PBE+D3(BJ) gives aluminum incorporated on the germanium sublattice (AlGe) in BaF6Ge in #166 (+1.6% biaxial strain in the (0001) plane, 1/4 doping) a total magnetization of the cell of 0.999 Bohr magnetons and a max. atomic spin moment ms of 0.142 Bohr magnetons. r2SCAN+rVV10 predicts that PbSSeSn (11-20) in #160 (8.5-Å-thick slab) has a conduction band minimum below the vacuum level of 3.5 eV. MACE-MPA-0 (machine-learned potential) predicts that Ge3SSeTe in Cm has a GH of 16.24 GPa, a Hill-averaged Young's modulus of 41.36 GPa, a Poisson's ratio (Voigt–Reuss–Hill average) of 0.273, an aggregate compressional wave velocity VP of 3.218 km s⁻¹, a polycrystalline transverse sound velocity of 1.798 km s⁻¹ and a Debye temperature ΘD from the average sound velocity of 203.4 K. DFT (PBE) gives FeCo2Ni2 in I4/mmm a volume per atom of 11 Å³ per atom.